{"formula": "a free-standing (001) film of 6 cation layers cut from polar orthorhombic (Pca21) HfO2", "case": "polar axis c, 1×2 cell, with 3 × (F⁻ added on the positive face and O replaced by F on the negative face) per 52 Å² cell", "xc": "r2SCAN on r2SCAN+rVV10 geometries", "remark": "not checked against measurements; it may have no barrier to the lower form; only metastable", "vacuum level at the polarization's positive face minus that at its negative face [eV]": -0.14}